Simulation summary

r2SCAN+D4 gives Be₄SeO₃ (P4̄3m) a mean electron effective mass of 0.44 electron masses.